[r²SCAN] Pb3BiIr4O14 (Pmma): compression modulus = 177 GPa
[r2SCAN+rVV10] La2TaRu3 (R-3m): ρ = 10.66 g/cm3, decomposition energy (negative if stable) = 115 meV per atom, E_coh = 6.36 eV per atom, density of states at the Fermi level = 1.04 per eV per atom
[r2SCAN+rVV10] K2Na4Sr12O15 (I4/mmm): atomic volume = 17 A^3/atom
[r2SCAN+rVV10] Hg4Be3SnTe8 (P-4): ρ = 6.69 g/cm3, decomposition energy (negative if stable) = 104 meV per atom, E_coh = 2.57 eV per atom
[r²SCAN] BaSr7Zn8O16 (Pm), (11-1) surface: surface energy = 1.0 J/m^2
[r²SCAN] DyIn3O6 (I212121), (111) slab: surface energy = 1.0 J/m^2
[r²SCAN] FePtSi (Pnma): highest magnetic moment on any atom = 2.64 μB, magnetization = 0.00 T, absolute spin polarisation at the Fermi level = 0.00 %, energy of the lowest non-ferromagnetic order relative to the ferromagnetic state = -17 meV per magnetic atom
[r²SCAN] ZrBi2 (I4/mcm): ΔHf = -0.3 eV per atom